First-principles data

WSr3N4 in Pmn2_1, #31, self-trapped hole polaron | r2SCAN | polaron stabilization energy 0.11 eV | height of the level above the top of the valence band 0.43 eV | distortion energy E_dist 0.32 eV